First-principles data

Within PET-OMat-S (machine-learned potential), hexagonal AuC₂InTi₄ in P-6m2 is found to have a compression modulus of 136 GPa. Within r2SCAN+SOC, Zn substituting for Mg in Mg2Pt9Ag in P4/mmm (1 in 4) is found to have a substitutional energy of 1.04 eV. Within vdW-DF3-opt1, Zr substituting for Nb in Nb3Au in Pm-3n (1 in 24) is found to have a DOS within ~0.4 eV of EF of 1.157 states/eV per atom. the tetragonal La₂MgZn (110) surface in P4/mmm (10.7 Å film) was studied in mBEEF, where its computed Eg equals 0.00 eV. The (100) surface of Ge2Si in Cmc21 (11.8 Å film, hydrogen-capped) was studied in DFT (LDA), where its electron affinity equals 3.44 eV. orthorhombic HLiO₇SrTa₂ in Ama2 was studied in DFT-HSE06, where its computed widest DOS gap near the Fermi level EF equals 3.869 eV and its computed energy gap between occupied and unoccupied states equals 3.869 eV. U2Ni2Sn in P4/mbm was studied in DFT-PBEsol, where its DOS within ~0.2 eV of EF equals 1.687 states/eV per atom, its spin polarization P close to the Fermi level equals 53.30 % and its highest spin magnetic moment among all atomic sites equals 0.719 μB. A (101) slab of GaMg₄Sn (about 11 Å thick ({111} on the underlying cubic axes), with Cd for the outermost Mg) was studied in DFT-PBEsol, where its mean NN distance equals 2.759 Å, its out-of-plane distance between the outermost atoms equals 8.682 Å and its separation between a replacement atom and the closest atom in the rest of the thin film equals 2.664 Å. P substituting for S (next to 2 Mo and 1 Ta) in a sheet of TaMoS2Se2 (1 in 12) was studied in DFT-HSE06 (remark: doubtful), where its workfunction equals 5.81 eV. B substituting for C in Zr2TiC in P-6m2 (1 in 8) was studied in r2SCAN+SOC (remark: doubtful: the average over energy may be far from the value at the Fermi level itself, and can even change the other way), where its DOS within ~0.4 eV of EF equals 0.766 states/eV per atom. Within DFT-r2SCAN, the monoclinic Pb₄Se₄SnTe (010) surface in Cm (4.3 Å film) is found to have an electron affinity of 3.21 eV. A Cu_Cd center (site 2 of 3) in triclinic Cd₂HgS₃ in P1 (1 in 12) was studied in DD-RSH-CAM (remark: doubtful), where its computed widest DOS gap near the Fermi level EF equals 1.628 eV and its computed energy gap between occupied and unoccupied states equals 1.628 eV.